Computed values

| compound | space group | case | functional | A$_{iso}$(¹³C) [MHz] | b(¹³C) (where A∥ = a + 2b) [MHz] | site spin magnetisation (Voronoi-cell integration) [electrons] |
|---|---|---|---|---|---|---|
| 4H-SiC | P63mc | Ge on Si's site next to a vacancy of C, 4H polytype, charge +1, spin 1/2, on the hexagonal site of Si and the quasi-cubic site of C, about Cs symmetry, nucleus: C with 3 Si at 1.87 to 1.88 Å and 1 Ge at 1.95 Å, 3.75 Å from the atom with the most spin, mean of 2 alike | DD-PBE0 on HSE06 geometries | 22.5 | 4.01 | 0.042 |
| C | No. 227 | Cl on a lattice site (Cl$_{\mathrm{C}}$), charge +2, spin 1/2, about C3v symmetry, nucleus: C with 4 C at 1.51 to 1.55 Å, 4.29 Å from the atom with the most spin, mean of 3 alike | DD-PBE0 on HSE06 geometries | 8.54 | 0.49 | 0.007 |